Calculations on Mn incorporated on the Co sublattice in monoclinic Ir-Co compound Ir2Co [C2/m] (16.7% Mn) with DFT (PBEsol) yield an electronic density of states near the Fermi level (within about 0.4 eV) of 1.227 states/eV per atom, a spin polarization ratio near the Fermi energy of 2.65 %, a M_tot per cell of 8.716 μB and a largest local magnetic moment (spin contribution) of 2.067 μB.
With PET-MAD-S 1.6 (machine-learned potential), we obtain for the (010) surface of Ba2PdPH [P21/m] (6.6 Å film) a surface energy per unit area of 0.62 J/m².
With optPBE-vdW, we obtain for the (110) face of orthorhombic PuSb2 (plutonium antimonide) [Cmce] (6.5 Å film) a calculated band gap of 0.00 eV.
With hybrid DFT (HSE06), we obtain for the (0001) hexagonal Zn-Al compound Zn4Al3 surface [P6_3/m] (9.2 Å film) (remark: doubtful: it includes the strain energy of another functional's geometry) a surface energy per unit area of 0.50 J/m².